First-principles data

## silver orthothiophosphate (No. 31), neutral Ag vacancy (V_Ag), silver chemical potential at its upper limit
DFT-r2SCAN results
ΔE_f: 0.60 eV